Calculated properties

DFT (PBEsol) run on MgScRhIn3 (space group #51), Hf_Sc defect, 1 of 4 replaced finished: substitution energy E_sub = 1.1 eV
r2SCAN+SOC run on Ca2ScPd3As4 (space group #115) finished: mean density of states in a window of roughly ±0.4 eV centred on E_F = 0.365 states/eV per atom